Calculated properties

Calculations on monoclinic ordered Cd₀.₅Zn₀.₅Te (space group No. 8) with DFT-PBEsol yield a V/N of 31.0 Å³/atom.

With DFT-PBEsol, we obtain for orthorhombic Rh₂Ge (space group No. 62) a ΔH_f of -0.49 eV per atom.

With HSE12, we obtain for La5IrGa2 (space group Pbam) a density of states within about 0.4 eV of the Fermi energy of 0.694 states/eV per atom.

Calculations on cubic Mg₂ScPd (space group No. 216) with hybrid DFT (HSE06) (remark: doubtful: it includes the strain energy of another functional's geometry) yield a ΔH_f of -0.46 eV per atom.

With r2SCAN+SOC, we obtain for the (0001) rhombohedral Ta₂Mo₅ surface (space group No. 166) (6.4 Å film) a work function Φ of 3.96 eV.

With optB88-vdW, we obtain for Na substituting for Mg in MgPt3O6 (space group Cmmm) (1 in 6) (remark: doubtful: it includes the strain energy of another functional's geometry) an energy of substitution of 2.58 eV.

Calculations on Sr substituting for K in KAgCl3 (space group C2/c) (1 in 6) with r2SCAN+rVV10 (remark: doubtful) yield a total magnetic moment per cell of 0.135 μB and a highest spin moment of any atom of 0.121 μB.

Calculations on monoclinic Si₃Ge₂Sn (space group No. 8) with DFT-PBEsol (remark: doubtful: the gap is so narrow that the bands may be crossed or inverted) yield a computed minimum vertical band gap of 0.430 eV.